At the DFT (r2SCAN) level, interstitial H in amorphous In-Ga-Sn-Zn oxide (In:Ga:Sn:Zn = 2:1:1:2) (charge -1, as a hydroxyl whose O is bonded to Zn at 2.02 Å, Zn at 2.06 Å, In at 2.23 Å, with the next O 2.06 Å from H) (remark: a learned potential made the glass; this method's wavenumbers just missed their lab check) shows an O-H stretching vibration wavenumber without anharmonic correction of 3614 cm^-1, an interatomic distance of the O–H bond of 0.973 Å and a Bader charge on H of 0.59 e.
At the DFT (r2SCAN) level, interstitial H in amorphous In-Sn oxide (In:Sn = 5:1) (charge -1, as a hydroxyl whose O is bonded to In at 2.09 Å, In at 2.11 Å, with the next O 1.45 Å from H) (remark: a learned potential made the glass; this method's wavenumbers just missed their lab check) shows an O-H stretching vibration wavenumber without anharmonic correction of 2653 cm^-1, an interatomic distance of the O–H bond of 1.015 Å and a Bader charge on H of 0.63 e.
According to DFT (r2SCAN), interstitial H in amorphous In-Hf-Zn oxide (In:Hf:Zn = 3:1:2) (charge -1, as a hydroxyl whose O is bonded to In at 2.24 Å, In at 2.30 Å, In at 2.32 Å, with the next O 1.94 Å from H) (remark: a learned potential made the glass; this method's wavenumbers just missed their lab check) has an O-H stretching vibration wavenumber without anharmonic correction of 3331 cm^-1, an interatomic distance of the O–H bond of 0.987 Å and a Bader charge on H of 0.60 e.
At the DFT (r2SCAN) level, interstitial H in amorphous In-Si-Zn oxide (In:Si:Zn = 3:1:2) (charge -1, as a hydroxyl whose O is bonded to Zn at 2.04 Å, In at 2.17 Å, In at 2.20 Å, with the next O 1.58 Å from H) (remark: a learned potential made the glass; this method's wavenumbers just missed their lab check) shows an O-H stretching vibration wavenumber without anharmonic correction of 2797 cm^-1, an interatomic distance of the O–H bond of 1.010 Å and a Bader charge on H of 0.62 e.
At the DFT (r2SCAN) level, interstitial H in amorphous In-Y-O with an In/Y atomic ratio of 5/1 (Q = +1, μ_3-hydroxo, r(In–O) = 2.22, 2.33 Å, r(Y–O) = 2.29 Å, shortest r(H···O′) = 1.59 Å) (remark: a learned potential made the glass; this method's wavenumbers just missed their lab check) shows an O-H stretching vibration wavenumber without anharmonic correction of 3128 cm^-1, an interatomic distance of the O–H bond of 0.991 Å and a Bader charge on H of 0.61 e.
At the DFT (r2SCAN) level, interstitial H in amorphous In-Ge-O with an In/Ge atomic ratio of 5/1 (charge state q = -1, hydroxyl with r(O–In) = 2.23, 2.30, 2.37 Å and r(H···O) = 2.46 Å to the next O) (remark: a learned potential made the glass; this method's wavenumbers just missed their lab check) shows an O-H stretching vibration wavenumber without anharmonic correction of 3697 cm^-1, an interatomic distance of the O–H bond of 0.969 Å and a Bader charge on H of 0.58 e.
According to DFT (r2SCAN), interstitial H in amorphous In-Sn-O with an In/Sn atomic ratio of 9/1 (charge state q = +1, hydroxyl with r(O–In) = 2.17, 2.23, 2.28 Å and r(H···O) = 1.95 Å to the next O) (remark: a learned potential made the glass; this method's wavenumbers just missed their lab check) has an O-H stretching vibration wavenumber without anharmonic correction of 3392 cm^-1, an interatomic distance of the O–H bond of 0.985 Å and a Bader charge on H of 0.60 e.
At the DFT (r2SCAN) level, amorphous indium gallium tin oxide (In:Ga:Sn = 4:1:1 in atomic ratio) with interstitial hydrogen (charge state q = +1, hydroxyl with r(O–In) = 2.22, 2.25, 2.37 Å and r(H···O) = 2.08 Å to the next O) (remark: a learned potential made the glass; this method's wavenumbers just missed their lab check) shows an O-H stretching vibration wavenumber without anharmonic correction of 3534 cm^-1, an interatomic distance of the O–H bond of 0.978 Å and a Bader charge on H of 0.62 e.
At the DFT (r2SCAN) level, interstitial H in amorphous In-Ga-Sn oxide (In:Ga:Sn = 1:1:1) (charge +1, as a hydroxyl whose O is bonded to Ga at 2.01 Å, Sn at 2.19 Å, In at 2.47 Å, with the next O 1.88 Å from H) (remark: a learned potential made the glass; this method's wavenumbers just missed their lab check) shows an O-H stretching vibration wavenumber without anharmonic correction of 3398 cm^-1, an interatomic distance of the O–H bond of 0.983 Å and a Bader charge on H of 0.61 e.
According to DFT (r2SCAN), interstitial H in amorphous In-Ga-O with an In/Ga atomic ratio of 2/1 (defect charge +1, hydroxyl bridging Ga and In via its O, with bonds of 1.90 and 2.08 Å respectively, H to next O 1.86 Å) (remark: a learned potential made the glass; this method's wavenumbers just missed their lab check) has an O-H stretching vibration wavenumber without anharmonic correction of 3303 cm^-1, an interatomic distance of the O–H bond of 0.987 Å and a Bader charge on H of 0.63 e.
At the DFT (r2SCAN) level, amorphous gallium tin zinc oxide (Ga:Sn:Zn = 1:2:4 in atomic ratio) with interstitial hydrogen (charge state +1, hydroxyl group, bonds O–Ga 1.97 Å, O–Zn 2.03 Å, O–Sn 2.54 Å, nearest H···O contact 1.97 Å) (remark: a learned potential made the glass; this method's wavenumbers just missed their lab check) shows an O-H stretching vibration wavenumber without anharmonic correction of 3433 cm^-1, an interatomic distance of the O–H bond of 0.981 Å and a Bader charge on H of 0.61 e.
At the DFT (r2SCAN) level, interstitial H in amorphous In-Ti-O with an In/Ti atomic ratio of 5/1 (defect charge +1, hydroxyl bridging Ti and In via its O, with bonds of 1.98 and 2.07 Å respectively, H to next O 1.99 Å) (remark: a learned potential made the glass; this method's wavenumbers just missed their lab check) shows an O-H stretching vibration wavenumber without anharmonic correction of 3482 cm^-1, an interatomic distance of the O–H bond of 0.978 Å and a Bader charge on H of 0.63 e.